Computed values

crystal; case; theory; remark; Ru 3d5/2 binding energy shift relative to the substrate peak [eV]
RuAl(110) (clean surface); "surface Ru atom (bonded to 6 Al and 4 Ru, and to Cl and In of the adsorbate; 0.1 Å above the adsorbate-free surface's top heavy atom) beside reacted InCl3 (split into ClIn (on Ru) and 2 × Cl (on Al and Ru)), adsorbed at a surface density of 1.00 × 10¹⁴ per cm²"; PBEsol ΔSCF on r2SCAN+rVV10 geometries; "its lab check passed, but had no case like this; other products may be lower"; 0.14